According to rev-vdW-DF2, the SiHOC(CF<sub>3</sub>)(CHC(CF<sub>3</sub>)(O)) adsorbate on Ir(211) has a shortest adsorbate-to-substrate O–Ir bond distance of 1.98 Å, a shortest adsorbate-to-substrate C–Ir bond distance of 2.12 Å, a shortest adsorbate-to-substrate Si–Ir bond distance of 2.45 Å, a r<sub>max</sub>(O–C), adsorbate-internal bonds of 1.46 Å, a longest C-C bond length in the adsorbate of 1.54 Å and a d(O–Si) in the adsorbate of 1.80 Å.